DFT results

* HgMnSTe (P4/mmm), at a pressure of 1.5 GPa: DFT (PBE) mean Fermi velocity 6.796 10⁵ m/s, spin polarisation near the Fermi level 37.50 %, largest spin moment on one atom 4.369 μB
* hafnium mononitride (P6₃/mmc), at a pressure of 5 GPa: DFT (LDA) (remark: doubtful) mean Fermi velocity 5.099 10⁵ m/s
* RuCu3 (Cmmm): DFT (PBE) mean Fermi velocity 5.048 10⁵ m/s
* silver indium diselenide (P3m1): PBE+D3(BJ) (remark: doubtful) mean Fermi velocity 2.268 10⁵ m/s
* L10 NiCu (P4/mmm), -2.4% biaxial strain in the (001) plane: DFT (r2SCAN) mean Fermi velocity 3.448 10⁵ m/s, energy relative to the unstrained cell 8.270 meV/atom, mean in-plane stress, positive in tension -5.798 GPa
* θ-CuGa₂, +4.5% (001) biaxial strain: DFT (r2SCAN) (remark: doubtful) mean Fermi velocity 10.69 10⁵ m/s, energy relative to the unstrained cell 22.21 meV/atom
* Ni3Si (Pm-3m), +2.4% biaxial strain in the (111) plane: DFT (r2SCAN) mean Fermi velocity 1.692 10⁵ m/s
* L12 Pt3Ag (Pm-3m): RPBE (remark: doubtful) mean Fermi velocity 4.011 10⁵ m/s
* SnBi (P6₃/mmc): DFT (PBEsol) (remark: doubtful) mean Fermi velocity 6.895 10⁵ m/s
* MoSb (P6₃/mmc): revTPSS (remark: doubtful) mean Fermi velocity 3.521 10⁵ m/s
* CsCl-type LiAg (Pm-3m): DFT (r2SCAN) (remark: doubtful) mean Fermi velocity 10.76 10⁵ m/s
* HoB2 (P6/mmm), -1% biaxial strain in the (0001) plane: WC mean Fermi velocity 0.529 10⁵ m/s, largest spin moment on one atom 3.780 μB